Calculated properties

| Compound | System | Functional | Remark | log₁₀ of uptake rate on TiN(100) over Al2O3 (lower limit, 250 °C) | Upper limit of log10 of the uptake rate on TiN(100) over that on Al2O3 at 250 °C |
|---|---|---|---|---|---|
| uncovered TiN(100) compared with amorphous Al2O3 having an OH density of 7.2 nm⁻² | initial uptake of MoOCl4 after the inhibitor acetic acid (100 Pa; a full layer wherever it stays), precursor at 10 Pa | transition-state theory on r2SCAN+rVV10 (no better than guessing on published processes) | this method missed its lab check on sticking probabilities; first steps on ideal surfaces, not a film's selectivity; one patch of a glass that a learned potential made; the limits are for a further step that takes 1 s or no time; the slab has a lower form; this approach missed its lab check on selectivity; uptake on TiN(100) is rough | 15.8 | 21.4 |